C16H10F2O3 [P-1]
functional: r2SCAN+rVV10 shifted to the HSE06 gap
real part of the refractive index at 589 nm with the electric field 19° off the a axis: 1.57
RI (λ = 589 nm, close to the ac-plane normal): 2.04
n at 589 nm along the indicatrix axis 30° from the crystallographic c axis: 2.27

CaCoRhSi2 [I-4m2, no. 119]
functional: r2SCAN
⟨ε2^inter⟩ (800–2500 nm): 26

Ir7Zn [Fm-3m, no. 225]
functional: r2SCAN
heat of formation: -0.04 eV per atom

RbRuTeO6 [P312, no. 149]
functional: r2SCAN shifted to the HSE06 gap
index of refraction at 589 nm for light polarized perpendicular to the c-axis: 2.27
refractive index at 589 nm for light polarized along c: 1.92

WNi14Ge [P4/mmm, no. 123]
functional: r2SCAN
Fermi-level DOS projected onto W 5d orbitals (per eV per W atom): 0.71
Fermi-level DOS projected onto Ni 3d orbitals (per eV per Ni atom): 1.15
Fermi-level DOS projected onto Ge 4s orbitals (per eV per Ge atom): 0.049
Fermi-level DOS projected onto Ge 4p orbitals (per eV per Ge atom): 0.18

ordered Sr0.5Ca0.5O [R-3m, no. 166]
functional: HSE06
calculated band gap Eg: 4.94 eV

Zr2Rh2BiAs [Pm, no. 6]
functional: r2SCAN
per-atom electron population of the occupied Bi(6p) states: 3.6
normalized first moment of the occupied Bi 6p projected density of states about the VBM: -3.24 eV
per-atom electron population of the occupied As(4s) states: 1.6
normalized first moment of the occupied As 4s projected density of states about the VBM: -11.36 eV
per-atom electron population of the occupied As(4p) states: 3.7
normalized first moment of the occupied As 4p projected density of states about the VBM: -3.50 eV

CuRhF6 [P-31c, no. 163]
functional: r2SCAN
net magnetization: 0.25 μ_B/atom